{"formula": "ordered Ge0.75Sn0.25O2", "sg": "C2/m, no. 12", "xc": "PBEsol", "calculated density [g/cc]": 6.374, "mean NN distance [angstrom]": 1.907, "a-axis lattice constant [angstrom]": 8.975, "b-axis length [angstrom]": 5.957, "lattice parameter c [angstrom]": 4.528, "conventional-cell β [deg]": 90.80}
{"formula": "ordered CdSe0.5Te0.5", "sg": "R-3m, no. 166", "xc": "PBE", "calculated density [g/cc]": 6.900, "mean NN distance [angstrom]": 2.928, "a-axis lattice constant [angstrom]": 4.163, "lattice parameter c [angstrom]": 20.76, "mean bond length between the Cd site and its 6 nearest neighbours [angstrom]": 2.963}